DFT results

[r²SCAN+U+rVV10] Fr6Co2O5 in Cm, no. 8: dNN(Co–O) = 1.83 Å, dNN(Fr–O) = 2.94 Å
[r²SCAN] BaAgAl in C2/m: width of the hyperbolic region = 0.00 eV, average imaginary part of the interband relative permittivity (800–2500 nm) = 26